At the rVV10 level, SnMo2S5Se (No. 8) (-3% biaxial strain in the (001) plane) shows an avg. in-plane stress (+ = tension) of -3.257 GPa.
At the LDA level, magnesium metagermanate (MgGeO3) (No. 11) (+3.6% biaxial strain in the (001) plane) shows an avg. in-plane stress (+ = tension) of 9.059 GPa.